Computed values

* L12 MnPt3 (Pm-3m), +1% biaxial strain in the (111) plane: SCAN net magnetization 1.15 μB per atom; vs experiment: unstrained MnPt3 (Cu3Au type, Pm-3m): saturation moment per atom = 1.03 μB (77 K)
* Pd3Cu2Ge (Cmmm), uniaxial [010] strain of -3%: PET-MAD-S 1.6 (machine-learned potential) (remark: without LO-TO splitting) maximum zone-center phonon frequency (no LO-TO splitting) 215 cm^-1
* ZnGaSnSb3 (Imm2): AM05 (remark: doubtful) density of states within about 0.4 eV of the Fermi energy 0.107 states/eV per atom
* Ru2HfGe2 (I4/mmm): PET-OMat-S (machine-learned potential) (remark: without LO-TO splitting) maximum zone-center phonon frequency (no LO-TO splitting) 311 cm^-1
* WRu3Cu2 (P4/mmm): GGA-PBEsol (remark: without LO-TO splitting) maximum zone-center phonon frequency (no LO-TO splitting) 258 cm^-1
* AlB3PAs3 (Pm): GGA-PBEsol lowest optical-branch frequency at the BZ center (negative for an imaginary mode) 51.02 cm^-1
* BaInAs (P3m1): HSE average electron effective mass 0.44 m_0
* CsAcSeTe (R3m): GGA-PBEsol formation enthalpy -1.62 eV per atom
* Mg2CuAlSe4 (I-42m), biaxially strained by -1.5% in the (100) plane: PET-OMAD-S (machine-learned potential) elastic strain energy 1.887 meV atom⁻¹, mean biaxial stress (tension positive) -0.869 GPa
* K2OsO2Br2Cl2 (Fmmm): GGA-PBEsol (remark: doubtful) harmonic average of the effective mass of holes over crystal directions 1.863 m_0
* Mn2AlB2 MAB phase (Cmmm), +2% uniaxial strain along [100], other dimensions held: PET-OMat-S (machine-learned potential) lowest optical-branch frequency at the BZ center (negative for an imaginary mode) 213.2 cm^-1
* Pb2Cd2S3Se (R-3m), under +1.2% shear between [1-100] and [0001]: GGA-PBEsol elastic strain energy 0.379 meV atom⁻¹, τ_shear 0.437 GPa